First-principles data

With r2SCAN+rVV10, we obtain for the etch step (*O)3Si(OH) + HF(g) → (*O)3SiF + H2O(g) (HF replacing OH, with a neighbouring group of the surface as the proton's relay) on amorphous SiO2 with 4.1 OH per nm² (at a site where one Si atom starts bonded to O at 1.60, O at 1.63, O at 1.64, O at 1.64 Å, 1.45 nm² cell) (remark: one patch of a glass that a learned potential made; one site of one small amorphous model; the surface is metastable, as it has a lower form) a d(Si–F) of the new bond in the product of 1.58 Å and a d(O–H) of the new bond in the product of 0.96 Å.